clean (010)-oriented NiSi surface (Pnma convention, b shorter than a and c), surface Ni atom (bonded to 4 Si, and to Zr of the adsorbate; 0.1 Å below the adsorbate-free surface's top heavy atom) beside intact adsorbed Zr(NEtMe)4, surface concentration Γ = 0.44 nm⁻²
functional: r2SCAN ΔSCF on r2SCAN+rVV10 geometries
remark: its lab check passed, but had no case like this; the thin slab distorts; the surface is metastable, as it has a lower form; partly dissociated, with a bond stretched by over 18%
core-level Ni 2p3/2 binding-energy shift (relative to the substrate's own line): -0.65 eV
initial-state part of the Ni 2p3/2 shift (relative to the substrate's own line): -0.75 eV
final-state (screening) part of the Ni 2p3/2 shift (relative to the substrate's own line): 0.10 eV